DFT results

r2SCAN predicts that SrAl5 (space group P6/mmm) has an absorptive part of the interband relative permittivity at 3 eV of 12 and an absorptive part of the interband relative permittivity at 5 eV of 2.9. r2SCAN predicts that Cr2MnFeN (space group P4/mmm) has an absorptive part of the interband relative permittivity at 0.5 eV of 26, an absorptive part of the interband relative permittivity at 0.75 eV of 15, an absorptive part of the interband relative permittivity at 1 eV of 15, an absorptive part of the interband relative permittivity at 1.25 eV of 20, an absorptive part of the interband relative permittivity at 1.5 eV of 23 and an absorptive part of the interband relative permittivity at 2 eV of 21. r2SCAN predicts that BiPtGaO6 (space group P-31c) has an absorptive part of the interband relative permittivity at 3 eV of 4.2 and an absorptive part of the interband relative permittivity at 5 eV of 5.8. r2SCAN predicts that Sc2Ru5GeB2 (space group P4/mbm) has an absorptive part of the interband relative permittivity at 3 eV of 18 and an absorptive part of the interband relative permittivity at 5 eV of 13. r2SCAN predicts that Mg3Ag4Ga2 (space group C2/m) has an absorptive part of the interband relative permittivity at 0.5 eV of 112, an absorptive part of the interband relative permittivity at 0.75 eV of 61, an absorptive part of the interband relative permittivity at 1 eV of 38, an absorptive part of the interband relative permittivity at 1.25 eV of 29, an absorptive part of the interband relative permittivity at 1.5 eV of 23 and an absorptive part of the interband relative permittivity at 2 eV of 20. r2SCAN gives TiRhIn (space group P-62m) an absorptive part of the interband relative permittivity at 3 eV of 17 and an absorptive part of the interband relative permittivity at 5 eV of 7.4. r2SCAN gives Mg2TaPd9 (space group P4/mmm) an absorptive part of the interband relative permittivity at 3 eV of 14 and an absorptive part of the interband relative permittivity at 5 eV of 5.7. r2SCAN gives La3PdAl3Ge2 (space group P-62m) an absorptive part of the interband relative permittivity at 0.5 eV of 22, an absorptive part of the interband relative permittivity at 0.75 eV of 13, an absorptive part of the interband relative permittivity at 1 eV of 27, an absorptive part of the interband relative permittivity at 1.25 eV of 26, an absorptive part of the interband relative permittivity at 1.5 eV of 26 and an absorptive part of the interband relative permittivity at 2 eV of 27. r2SCAN predicts that Cr4RhPd (space group F-43m) has an absorptive part of the interband relative permittivity at 3 eV of 20 and an absorptive part of the interband relative permittivity at 5 eV of 11. r2SCAN predicts that SrPtSn (space group C2/m) has an absorptive part of the interband relative permittivity at 0.5 eV of 29, an absorptive part of the interband relative permittivity at 0.75 eV of 30, an absorptive part of the interband relative permittivity at 1 eV of 28, an absorptive part of the interband relative permittivity at 1.25 eV of 24, an absorptive part of the interband relative permittivity at 1.5 eV of 17 and an absorptive part of the interband relative permittivity at 2 eV of 13. r2SCAN predicts that Sc6PTe3Se2 (space group C2/m) has an absorptive part of the interband relative permittivity at 3 eV of 6.0 and an absorptive part of the interband relative permittivity at 5 eV of 8.5. r2SCAN gives Li2YScAg2In2 (space group P-4m2) an absorptive part of the interband relative permittivity at 3 eV of 16 and an absorptive part of the interband relative permittivity at 5 eV of 8.3.